## V₃CrRe₅Al (I4/mmm, no. 139)
r2SCAN results
atomic volume: 14 Å^3/atom

## Zr₃AuGa (Pmn2₁, no. 31)
r2SCAN results
atomic volume: 20 Å^3/atom

## Cs₂Li₂SeS (P4/nmm, no. 129)
HSE06 results
atomic volume: 28 Å^3/atom

## GeSi₁₁C₁₂ (P3m1, no. 156)
HSE06+D3 results
atomic volume: 10 Å^3/atom

## Mg₃Al₄As₆S₈Br₂ (P3̄m1, no. 164)
r2SCAN+rVV10 results
atomic volume: 23 Å^3/atom

## CsK₃Ba₈O₁₀ (P3̄m1, no. 164)
r2SCAN+rVV10 results
atomic volume: 22 Å^3/atom

## CaPtGa₂ (Cmcm, no. 63)
r2SCAN results
atomic volume: 19 Å^3/atom

## La₂MgNi₂ (P4/mbm, no. 127)
r2SCAN results
atomic volume: 23 Å^3/atom